## Fe3PtNi8 [Pmmm, orthorhombic], +3% (001) biaxial strain
EAM (force field) results
elastic strain energy: 6.603 meV per atom
⟨σ_∥⟩ (tension positive): 2.551 GPa

## Cs4Au6S5 [P31m, trigonal], under biaxial strain of +4.5% in the (0001) plane, other dimensions fixed
PET-MAD-S 1.6+D3(BJ) (machine-learned potential) results
elastic strain energy: 13.32 meV per atom
⟨σ_∥⟩ (tension positive): 1.300 GPa